Simulation summary

With HSEsol, we obtain for a sheet of CdF2 an E_vac − E_CBM of 4.57 eV.
With PBE+D3(BJ), we obtain for a 2D sheet of SrBrI (remark: doubtful) an E_vac − E_CBM of 2.57 eV.
Calculations on a 2D sheet of PtSSe with DFT-r2SCAN (remark: doubtful) yield an E_vac − E_CBM of 4.86 eV.
Calculations on a 2D sheet of ZrSnS4 with WC yield an E_vac − E_CBM of 6.30 eV.
With DFT-PBE, we obtain for a 2D sheet of InTe (biaxial strain ε∥ = +0.5%) an E_vac − E_CBM of 4.12 eV.
With DFT-HSE06, we obtain for a 2D sheet of ZrS2 (uniaxial Δa/a0 = +1.5%, with a the shortest lattice vector) an E_vac − E_CBM of 5.08 eV.
Calculations on a 2D sheet of InBiPI with DFT-HSE06 (remark: doubtful) yield an E_vac − E_CBM of 4.26 eV.
Calculations on a 2D sheet of InBCO with AM05 (remark: doubtful) yield an E_vac − E_CBM of 6.44 eV.
With DFT-PBE, we obtain for a 2D sheet of SnPbSSe (remark: doubtful) an E_vac − E_CBM of 2.82 eV.
With DFT (LDA), we obtain for a sheet of PbZnSe2 (+1.5% biaxial strain in its plane) (remark: doubtful) an E_vac − E_CBM of 5.54 eV.
Calculations on a 2D sheet of SnSe2 with DFT-r2SCAN yield an E_vac − E_CBM of 5.19 eV.
With SCAN, we obtain for a 2D sheet of SnBiInSe4 (remark: doubtful) an E_vac − E_CBM of 5.01 eV.
Calculations on a 2D sheet of SnTe (uniaxially strained in-plane by +1.5%, normal to a shortest lattice vector, remaining dimensions unchanged) with DFT-PBE (remark: doubtful: the k-points may have missed a band edge, or a crossing of bands) yield an E_vac − E_CBM of 3.50 eV.
With DFT-PBEsol, we obtain for a 2D sheet of Ta2NiO5 an E_vac − E_CBM of 5.47 eV.
Calculations on a 2D sheet of Sb2SeTe2 (uniaxial Δa/a0 = +1%, with a the shortest lattice vector) with HSE06@PBE yield an E_vac − E_CBM of 4.29 eV.
With PBE+D3(BJ), we obtain for a 2D sheet of BiSbTe3 an E_vac − E_CBM of 4.31 eV.
Calculations on a 2D sheet of HfZrO3Te with MS2 (remark: doubtful) yield an E_vac − E_CBM of 4.13 eV.
With PBE0@PBE, we obtain for a 2D sheet of HfSn3Se6S2 an E_vac − E_CBM of 5.32 eV.
With DFT-PBE, we obtain for a 2D sheet of HfSn2SSe5 (uniaxial Δa/a0 = -0.5%, with a the shortest lattice vector) (remark: doubtful) an E_vac − E_CBM of 5.65 eV.
With DFT-PBE, we obtain for a 2D sheet of ZrSn2S6 an E_vac − E_CBM of 5.74 eV.
With DFT-r2SCAN, we obtain for a sheet of ScBiSe2Te (remark: doubtful) an E_vac − E_CBM of 4.75 eV.
With DFT-r2SCAN, we obtain for a 2D sheet of MoSSe (remark: doubtful) an E_vac − E_CBM of 3.87 eV.
Calculations on a 2D sheet of GaSe (uniaxial Δa/a0 = -0.5%, with a the shortest lattice vector) with DFT-r2SCAN yield an E_vac − E_CBM of 3.54 eV.
Calculations on a 2D sheet of Zr2SnPtSe8 (uniaxial Δa/a0 = -0.8%, with a the shortest lattice vector) with DFT-PBE yield an E_vac − E_CBM of 5.00 eV.
With DFT-r2SCAN, we obtain for a 2D sheet of GeSb2SeTe3 (remark: doubtful) an E_vac − E_CBM of 4.84 eV.
Calculations on a 2D sheet of BiPS3 with TPSS yield an E_vac − E_CBM of 4.78 eV.
With rSCAN, we obtain for a 2D sheet of GaTe an E_vac − E_CBM of 3.75 eV.
Calculations on a sheet of SnGeSe2 (+1% biaxial strain in its plane) with DFT-HSE06 (remark: doubtful) yield an E_vac − E_CBM of 3.50 eV.
With DFT-PBE, we obtain for a 2D sheet of MgPbO2 (remark: doubtful) an E_vac − E_CBM of 2.09 eV.
With HSE06@PBE, we obtain for a 2D sheet of BiSbS3 (remark: doubtful) an E_vac − E_CBM of 5.04 eV.
With DFT-PBE, we obtain for a sheet of In2Ga2SSe3 (-0.75% biaxial strain in its plane) (remark: doubtful) an E_vac − E_CBM of 4.06 eV.
Calculations on a sheet of GeBiInSe4 with DFT (LDA) (remark: doubtful) yield an E_vac − E_CBM of 5.48 eV.